Calculated properties

## Ni4Ag4Ge (space group I4/mmm)
BLYP results
remark: doubtful: it includes the strain energy of another functional's geometry
ΔHf: 0.32 eV atom⁻¹

## Pd2AuAl (space group P4/mmm)
HSE06 results
ΔHf: -0.76 eV atom⁻¹

## BeHg6Te7 (space group R3m, #160)
rev-vdW-DF2 results
remark: doubtful: it includes the strain energy of another functional's geometry
ΔHf: -0.07 eV atom⁻¹

## Cd4Zn2Se2Te3S (space group P1, #1)
HSE06 results
ΔHf: -0.69 eV atom⁻¹

## K2CdBrCl3 (space group Cm, #8)
PBEsol+D3 results
remark: doubtful: it includes the strain energy of another functional's geometry
ΔHf: -1.68 eV atom⁻¹

## RbLiZn3O4 (space group Cm, #8)
LDA results
remark: doubtful: it includes the strain energy of another functional's geometry
ΔHf: -1.77 eV atom⁻¹

## ZrZnIn2 (space group P4/mmm, #123)
PBEsol results
ΔHf: -0.32 eV atom⁻¹

## Zn5Ag3Al4 (space group Cm)
r2SCAN results
ΔHf: 0.02 eV atom⁻¹

## Zn5S2SeTe2 (space group C2/m)
HSE06 results
ΔHf: -0.46 eV atom⁻¹

## RhPt (space group R-3m, #166)
HSE06 results
remark: doubtful: it includes the strain energy of another functional's geometry
ΔHf: 0.00 eV atom⁻¹

## Mn2SnSe4 (space group P2/m, #10)
HSE06 results
ΔHf: -0.75 eV atom⁻¹

## SnSi4Ge2C3 (space group Cm, #8)
HSE06 results
ΔHf: 0.32 eV atom⁻¹

## CsNaAsH (space group P3m1, #156)
RPA@r²SCAN results
ΔHf: -0.45 eV atom⁻¹

## AlVO4 (space group F-43m, #216)
LDA results
ΔHf: -2.80 eV atom⁻¹

## Ta5Pt (space group C2/m, #12)
PBEsol results
ΔHf: -0.27 eV atom⁻¹

## α-As2Te3
MS0 results
remark: doubtful: it includes the strain energy of another functional's geometry
ΔHf: 0.00 eV atom⁻¹
expt.: formation enthalpy -38 kJ/mol

## CoC2N2S2 (space group P-1)
HSE06 results
remark: doubtful: it includes the strain energy of another functional's geometry
ΔHf: 0.09 eV atom⁻¹
expt.: CoC2N2S2 (C2/m): formation enthalpy 24.2 kcal/mol, or 0.15 eV/atom (298 K, thiocyanate)

## Cd2Pb2SeTe3 (space group P3m1, #156)
PBEsol results
ΔHf: -0.28 eV atom⁻¹

## KTlLi3I5 (space group Cm, #8)
PBEsol results
ΔHf: -1.29 eV atom⁻¹

## CaPdCuZn (space group R3m, #160)
PBEsol results
ΔHf: -0.37 eV atom⁻¹

## MgIr2Sn2 (space group P-3m1, #164)
vdW-DF-cx results
ΔHf: -0.33 eV atom⁻¹

## Ir2InSn (space group P4/mmm, #123)
PET-OMAD-S (machine-learned potential) results
ΔHf: -0.05 eV atom⁻¹

## WRh (space group Pmma, #51)
SCAN+rVV10 results
remark: doubtful: it includes the strain energy of another functional's geometry
ΔHf: -0.16 eV atom⁻¹

## Ag2MgGeSeTe3 (space group Cm)
PET-MAD-S 1.6 (machine-learned potential) results
ΔHf: -0.38 eV atom⁻¹

## Al2AsSb (space group P-4m2, #115)
HSE06 results
ΔHf: -0.43 eV atom⁻¹

## Mn2As3P5 (space group P1, #1)
r2SCAN results
ΔHf: -0.19 eV atom⁻¹

## YScIn2N4 (space group P4/mmm, #123)
PBEsol results
ΔHf: -0.81 eV atom⁻¹

## Nb2W (space group I4/mmm, #139)
PET-OMAD-S (machine-learned potential) results
ΔHf: -0.03 eV atom⁻¹

## Ag2ZrP2 (space group P-3m1, #164)
WC results
ΔHf: -0.46 eV atom⁻¹

## MgAu2Al (space group Cm, #8)
HSE06 results
remark: doubtful: it includes the strain energy of another functional's geometry
ΔHf: -0.45 eV atom⁻¹

## Sr4BrCl7 (space group P-43m, #215)
PBEsol results
ΔHf: -2.54 eV atom⁻¹

## V3Te (space group Pm-3m, #221)
MACE-MPA-0 (machine-learned potential) results
ΔHf: 0.06 eV atom⁻¹